{"compound": "the gas-phase reaction GeMe2F2 → GeMeF2 + Me", "method": "a collision-limit estimate on r2SCAN-D4//PBE0-D3(BJ)", "remark": "not checked against measurements", "upper-bound log10 k(p→∞) at 200 °C, with k in s⁻¹": -16.2, "upper-bound log10 k(p→∞) at 300 °C, with k in s⁻¹": -10.1, "upper-bound log10 k(p→∞) at 400 °C, with k in s⁻¹": -5.8}
{"compound": "the gas-phase reaction Ge(allyl)Me3 → GeMe3 + allyl", "method": "a collision-limit estimate on CCSD(T)//PBE0-D3(BJ)", "remark": "not checked against measurements; the program warned about an electronic state", "upper-bound log10 k(p→∞) at 200 °C, with k in s⁻¹": -12.3, "upper-bound log10 k(p→∞) at 300 °C, with k in s⁻¹": -6.9, "upper-bound log10 k(p→∞) at 400 °C, with k in s⁻¹": -3.1}